gaseous AlH2F, name: fluorodihydridoaluminium
functional: ωB97M-V without VV10//ωB97X-D3(BJ)
net dipole moment: 1.41 D

Se + Rb system (two neutral atoms in free space), lowest state found, positive when the dipole vector (− to +) points toward Rb
functional: scalar-relativistic r2SCAN
permanent dipole moment (PDM) at R = 0.7 Å: 1.99 D
permanent dipole moment (PDM) at R = 0.8 Å: 2.15 D
permanent dipole moment (PDM) at R = 0.9 Å: 2.25 D
permanent dipole moment (PDM) at R = 1 Å: 2.29 D
permanent dipole moment (PDM) at R = 1.1 Å: 0.04 D
permanent dipole moment (PDM) at R = 1.2 Å: 0.24 D

gaseous Mo(allyl)2, name: bis(allyl)molybdenum
functional: ωB97M-V without VV10//ωB97X-D3(BJ)
remark: a ground state's spin is unsure
net dipole moment: 0.74 D

gaseous Sb(NMe2)
functional: PBE0-D3(BJ)
remark: a ground state's spin is unsure
permanent electric dipole moment: 1.06 D
E_HOMO: -4.98 eV
calculated E_LUMO − E_HOMO: 2.49 eV
zero-point vibrational energy (ZPVE): 212.2 kJ/mol
standard entropy S° at 298 K: 341 J/(mol K)
harmonic frequency of the strongest IR band: 2974 cm-1

gaseous B(OEt)3, name: triethoxyborane (TEB)
functional: ωB97M-V without VV10//ωB97X-D3(BJ)
net dipole moment: 0.32 D

an isolated pair of neutral B and Pd atoms, lowest electronic state found, positive if the Pd end is positive
functional: scalar-relativistic r2SCAN
permanent dipole moment (PDM) at R = 0.4 Å: -1.10 D
permanent dipole moment (PDM) at R = 0.45 Å: -1.50 D
permanent dipole moment (PDM) at R = 0.5 Å: -1.79 D
permanent dipole moment (PDM) at R = 0.6 Å: -2.42 D
permanent dipole moment (PDM) at R = 0.7 Å: -3.53 D
permanent dipole moment (PDM) at R = 0.8 Å: -0.63 D

gaseous Rh(Me-amd)(cod), name: (1,5-cyclooctadiene)(N,N'-dimethylacetamidinato)rhodium
functional: ωB97M-V without VV10//ωB97X-D3(BJ)
net dipole moment: 1.85 D

gaseous IrMeF3, name: trifluoro(methyl)iridium
functional: ωB97M-V without VV10//ωB97X-D3(BJ)
remark: a ground state's spin is unsure
net dipole moment: 3.30 D

gaseous PtH(CH3)Cl2(CO)
functional: ωB97X-D3(BJ)
remark: a species has a lower, rearranged form
net dipole moment: 1.20 D

gaseous NbF2Cl2, name: dichlorodifluoroniobium
functional: ωB97M-V without VV10//ωB97X-D3(BJ)
net dipole moment: 1.08 D

an isolated pair of neutral Cu and Sr atoms, lowest electronic state found, positive if the Sr end is positive
functional: scalar-relativistic r2SCAN
permanent dipole moment (PDM) at R = 0.25 Å: 1.59 D
permanent dipole moment (PDM) at R = 0.3 Å: 6.18 D
permanent dipole moment (PDM) at R = 0.35 Å: 5.81 D
permanent dipole moment (PDM) at R = 0.4 Å: 4.27 D
permanent dipole moment (PDM) at R = 0.45 Å: 2.55 D
permanent dipole moment (PDM) at R = 0.5 Å: 1.90 D

Be + K system (two neutral atoms in free space), lowest state found, positive when the dipole vector (− to +) points toward K
functional: scalar-relativistic r2SCAN
permanent dipole moment (PDM) at R = 0.3 Å: 1.47 D
permanent dipole moment (PDM) at R = 0.35 Å: 1.27 D
permanent dipole moment (PDM) at R = 0.4 Å: 1.12 D
permanent dipole moment (PDM) at R = 0.45 Å: 1.00 D
permanent dipole moment (PDM) at R = 0.5 Å: 0.88 D
permanent dipole moment (PDM) at R = 0.6 Å: 0.40 D

gaseous AsCl2(SH), name: dichloro(sulfanyl)arsine
functional: ωB97M-V without VV10//ωB97X-D3(BJ)
net dipole moment: 2.28 D

gaseous As(NCO)3, name: tris(isocyanato)arsine
functional: ωB97M-V without VV10//ωB97X-D3(BJ)
net dipole moment: 2.14 D

gaseous Al2(C9H10NO)2(Me)4 (C9H10NO has SMILES [O-]C1CCCc2cccnc21), from the crystal with space group C2, 1 formula unit per primitive cell, an ordered model of a disordered crystal
functional: rev-vdW-DF2
permanent electric dipole moment (μ): 0.01 D
mean Al-N bond length: 2.164 Å
mean Al-O bond length: 1.925 Å
mean Al-C bond length: 1.994 Å

an isolated pair of neutral Al and Re atoms, lowest electronic state found, positive if the Re end is positive
functional: scalar-relativistic r2SCAN
permanent dipole moment (PDM) at R = 2 Å: 0.57 D
permanent dipole moment (PDM) at R = 2.2 Å: 0.59 D

gaseous CrO3
functional: PBE0-D3(BJ)
permanent electric dipole moment: 2.95 D
E_HOMO: -9.34 eV
calculated E_LUMO − E_HOMO: 4.07 eV
zero-point vibrational energy (ZPVE): 25.5 kJ/mol
standard entropy S° at 298 K: 276 J/(mol K)
harmonic frequency of the strongest IR band: 1110 cm-1

F + Fe system (two neutral atoms in free space), lowest state found, positive when the dipole vector (− to +) points toward Fe
functional: scalar-relativistic r2SCAN
permanent dipole moment (PDM) at R = 0.9 Å: -2.16 D
permanent dipole moment (PDM) at R = 1 Å: -1.77 D
permanent dipole moment (PDM) at R = 1.1 Å: -1.15 D
permanent dipole moment (PDM) at R = 1.2 Å: -0.16 D
permanent dipole moment (PDM) at R = 1.3 Å: 0.76 D
permanent dipole moment (PDM) at R = 1.4 Å: 1.50 D

an isolated pair of neutral C and Cr atoms, lowest electronic state found, positive if the Cr end is positive
functional: scalar-relativistic r2SCAN
permanent dipole moment (PDM) at R = 0.35 Å: 1.38 D
permanent dipole moment (PDM) at R = 0.4 Å: 0.77 D
permanent dipole moment (PDM) at R = 0.45 Å: 0.48 D
permanent dipole moment (PDM) at R = 0.5 Å: -3.20 D
permanent dipole moment (PDM) at R = 0.6 Å: -3.58 D
permanent dipole moment (PDM) at R = 0.7 Å: -2.11 D

gaseous Se(OH)(OiPr), name: hydroxo(isopropoxo)selenium
functional: ωB97M-V without VV10//ωB97X-D3(BJ)
net dipole moment: 0.57 D

gaseous GaF3(NH3)
functional: PBE0-D3(BJ)
permanent electric dipole moment: 6.48 D
E_HOMO: -10.45 eV
calculated E_LUMO − E_HOMO: 9.12 eV
zero-point vibrational energy (ZPVE): 119.4 kJ/mol
standard entropy S° at 298 K: 351 J/(mol K)
harmonic frequency of the strongest IR band: 705 cm-1

gaseous Hf(C6H10NO)2(NEt2)2 (C6H10NO has SMILES CN=C(C)C=C(C)[O-]), from the crystal with space group C2/c, 2 formula units per primitive cell, hypothetical packing copied from the Zr analogue
functional: rev-vdW-DF2
permanent electric dipole moment (μ): 5.00 D
mean Hf-O bond length: 2.064 Å
mean Hf-N bond length: 2.210 Å

gaseous BCl(OiPr)2
functional: PBE0-D3(BJ)
permanent electric dipole moment: 2.56 D
E_HOMO: -8.33 eV
calculated E_LUMO − E_HOMO: 8.08 eV
zero-point vibrational energy (ZPVE): 536.1 kJ/mol
standard entropy S° at 298 K: 464 J/(mol K)
harmonic frequency of the strongest IR band: 1471 cm-1

an isolated pair of neutral K and Ga atoms, lowest electronic state found, positive if the Ga end is positive
functional: scalar-relativistic r2SCAN
permanent dipole moment (PDM) at R = 0.5 Å: -2.86 D
permanent dipole moment (PDM) at R = 0.6 Å: -3.39 D
permanent dipole moment (PDM) at R = 0.7 Å: -4.14 D
permanent dipole moment (PDM) at R = 0.8 Å: -4.67 D
permanent dipole moment (PDM) at R = 0.9 Å: -5.21 D
permanent dipole moment (PDM) at R = 1 Å: -5.71 D